Calculated properties

## MgLa₁₂Ge₅ [Immm]
DFT (r2SCAN) results
mean Bader effective charge Q_B of La: 0.79 e
mean Bader effective charge Q_B of Mg: -1.26 e
mean Bader effective charge Q_B of Ge: -1.65 e

## InNa₂AsTe₄ [P2/m]
r²SCAN+rVV10 results
mean Bader basin volume V_Bader of Na: 10.2 Å3
mean Bader basin volume V_Bader of In: 19.1 Å3
mean Bader basin volume V_Bader of As: 20.2 Å3
mean Bader basin volume V_Bader of Te: 42.8 Å3

## Sn₂Rh₅La [Immm]
DFT (r2SCAN) results
electronic density of states at the Fermi level N(E_F): 0.67 per eV per atom

## Sc4Ni2InSi4 [C2/m]
DFT (r2SCAN) results
resistivity–mean free path product along the worst axis: 57.8 ×10⁻¹⁶ Ω m²

## MoTi₄Te₄ [I4/m]
hybrid DFT (HSE06) results
theoretical minimum direct band gap: 0.22 eV

## ordered Zr₁.₅Ti₀.₅Sb [Immm]
DFT (r2SCAN) results
Zr 4d orbital occupancy per atom: 3.3
zirconium 4d band centre (filled states only, Fermi level at zero): -1.95 eV
Ti 3d orbital occupancy per atom: 2.9
titanium 3d band centre (filled states only, Fermi level at zero): -1.46 eV
Sb 5s orbital occupancy per atom: 1.4
antimony 5s band centre (filled states only, Fermi level at zero): -10.47 eV

## Ni₃YSi₃ [I4/mmm]
DFT (r2SCAN) results
nearest-neighbour Ni–Si distance: 2.28 angstrom
nearest-neighbour Y–Si distance: 3.00 angstrom

## PuLiRbBr₅ [C2/c]
r²SCAN+rVV10 results
density-of-states mass of conduction electrons: 12 m_e
electron effective density of states (Nc) at 300 K: 1e+21 per cm³
spacing of the two lowest conduction bands in the spin channel of the CBM: 0.00 eV
spin splitting between the conduction band edges: 1.66 eV
m_dh*: 18 m_e
effective density of states in the valence band at 300 K: 1.9e+21 per cm³